Computed values

| Crystal | Space group | Case | Functional | Result | expt. |
|---|---|---|---|---|---|
| Na₂Si₂S₅ | Cmcm | - | r2SCAN+rVV10 | mass density 2.13 g/cm^3; energy above the lowest-energy combination of other phases -16 meV atom⁻¹; crystal binding energy relative to isolated atoms 4.09 eV per atom | Na2Si2S5 (orthorhombic): density 2.09 g/cm³ (experimental density) |
| Cs₂LiCu₅Se₆ | P-4m2 | - | r2SCAN | mass density 5.48 g/cm^3; energy above the lowest-energy combination of other phases 67 meV atom⁻¹; crystal binding energy relative to isolated atoms 3.29 eV per atom; N(E_F) 0.62 per eV per atom | - |
| LiPd₂H₄ | Cmcm | - | r2SCAN | mass density 6.44 g/cm^3; energy above the lowest-energy combination of other phases 36 meV atom⁻¹; crystal binding energy relative to isolated atoms 2.95 eV per atom; N(E_F) 0.08 per eV per atom | - |
| La3Cu2O6 | I4/mmm | - | r2SCAN | mass density 6.86 g/cm^3; energy above the lowest-energy combination of other phases 24 meV atom⁻¹; crystal binding energy relative to isolated atoms 6.05 eV per atom; N(E_F) 0.10 per eV per atom | - |
| Si₃C₂ | I4₁/amd | - | r2SCAN+rVV10 | mass density 3.06 g/cm^3; energy above the lowest-energy combination of other phases 266 meV atom⁻¹; crystal binding energy relative to isolated atoms 5.97 eV per atom; N(E_F) 0.16 per eV per atom | - |
| LaGe5 | Immm | - | r2SCAN | mass density 6.55 g/cm^3; energy above the lowest-energy combination of other phases 114 meV atom⁻¹; crystal binding energy relative to isolated atoms 4.15 eV per atom; N(E_F) 0.43 per eV per atom | - |
| InAsSe | Pnma | - | rev-vdW-DF2 | mass density 5.52 g/cm^3; energy above the lowest-energy combination of other phases 35 meV atom⁻¹ | - |
| FrPaO₃ | Pm-3m | - | r2SCAN | mass density 9.41 g/cm^3; energy above the lowest-energy combination of other phases -122 meV atom⁻¹ | - |
| Li4Pd3As | I4/mmm | - | r2SCAN | mass density 6.33 g/cm^3; crystal binding energy relative to isolated atoms 3.21 eV per atom; N(E_F) 0.22 per eV per atom | - |
| LiAl₄O₅(OH)₃ | P2₁/m | - | r2SCAN | mass density 3.25 g/cm^3; crystal binding energy relative to isolated atoms 5.45 eV per atom | - |
| Ba8Pd3Pt2 | C2/m | - | r2SCAN | mass density 5.51 g/cm^3; energy above the lowest-energy combination of other phases 27 meV atom⁻¹; crystal binding energy relative to isolated atoms 3.67 eV per atom; N(E_F) 0.49 per eV per atom | - |
| Cu₅CdSn₂Te₄Se₄ | P-42m | - | r2SCAN | mass density 5.94 g/cm^3; energy above the lowest-energy combination of other phases 35 meV atom⁻¹; crystal binding energy relative to isolated atoms 3.17 eV per atom; N(E_F) 0.31 per eV per atom | - |
| Hf2Zr2C3Cl2 | P-3m1 | - | r2SCAN+D4 | mass density 7.60 g/cm^3; energy above the lowest-energy combination of other phases 27 meV atom⁻¹; N(E_F) 0.47 per eV per atom | - |
| Co₃RuB₅ | Cm | - | r2SCAN | mass density 7.11 g/cm^3; energy above the lowest-energy combination of other phases 249 meV atom⁻¹; crystal binding energy relative to isolated atoms 5.76 eV per atom; N(E_F) 0.37 per eV per atom | - |
| BeSi₄C₄ | R3m | - | r2SCAN | mass density 3.00 g/cm^3; energy above the lowest-energy combination of other phases 182 meV atom⁻¹; crystal binding energy relative to isolated atoms 5.98 eV per atom | - |
| Lu2SnN | P63/mmc | - | PBEsol | mass density 10.84 g/cm^3; energy above the lowest-energy combination of other phases 26 meV atom⁻¹; N(E_F) 0.28 per eV per atom | - |
| SrPb₄Te₅ | I4/m | - | r2SCAN+rVV10 | mass density 7.38 g/cm^3; energy above the lowest-energy combination of other phases 9 meV atom⁻¹; crystal binding energy relative to isolated atoms 3.46 eV per atom | - |
| Re8CuBe5 | P4/mmm | - | r2SCAN | mass density 15.34 g/cm^3; energy above the lowest-energy combination of other phases 209 meV atom⁻¹; crystal binding energy relative to isolated atoms 6.03 eV per atom; N(E_F) 0.41 per eV per atom | - |
| TlAgS | Pbca | - | r2SCAN | mass density 7.86 g/cm^3; energy above the lowest-energy combination of other phases 36 meV atom⁻¹; crystal binding energy relative to isolated atoms 2.90 eV per atom | - |
| Ga2Te3 | Cc | - | r2SCAN+rVV10 | mass density 5.56 g/cm^3; energy above the lowest-energy combination of other phases -4 meV atom⁻¹; crystal binding energy relative to isolated atoms 3.10 eV per atom | Ga2Te3 (F-43m): cohesive energy 3.04 eV per atom (heats of formation); Ga2Te3 (zinc blende, F-43m): density 5.57 g/cm³ |
| Li₈Ag₄BiSb₃ | P-43m | - | r2SCAN | mass density 5.97 g/cm^3; energy above the lowest-energy combination of other phases 23 meV atom⁻¹; crystal binding energy relative to isolated atoms 2.60 eV per atom | - |
| Hg₄ZnAs₂I₄ | I-4 | - | r2SCAN+rVV10 | mass density 6.74 g/cm^3; energy above the lowest-energy combination of other phases -13 meV atom⁻¹; crystal binding energy relative to isolated atoms 1.83 eV per atom | - |
| ordered Pd₂OBr₀.₂₅Cl₁.₇₅ | Pmm2 | - | r2SCAN | mass density 5.13 g/cm^3; energy above the lowest-energy combination of other phases 29 meV atom⁻¹; crystal binding energy relative to isolated atoms 3.32 eV per atom | - |
| CuBeSi₃ | Pmm2 | spin polarisation off | r2SCAN | mass density 3.28 g/cm^3; crystal binding energy relative to isolated atoms 4.32 eV per atom; N(E_F) 0.096 per eV per atom | - |